Crystal & Symmetry & System & Theory & Remark & Result \\
\hline
GaN & P63mc & H interstitial at the perfect 1/3⟨11-20⟩(0001) screw dislocation, Burgers vector 1/3⟨11-20⟩, line along ⟨11-20⟩, core structure: shuffle set, in the middle of a six-membered ring, one defect per 12.7 Å of line & r2SCAN meta-GGA & this method missed its lab check in Si & defect–dislocation binding energy at EF = EV + 0.16 eV, positive for attraction 1.55 eV; defect–dislocation binding energy at EF = EV + 2.15 eV, positive for attraction 2.00 eV \\
amorphous In2O3 & - & In atom (bonded to 6 O at 2.15 to 2.38 Å) (the higher in coupling of 2 such), defect-free, quenched sample 5 & r2SCAN meta-GGA & such values missed their lab check, which had only other elements; a learned potential made the glass & quadrupole coupling constant C_Q of ¹¹⁵In 162 MHz; quadrupolar asymmetry parameter ηQ 0.85 \\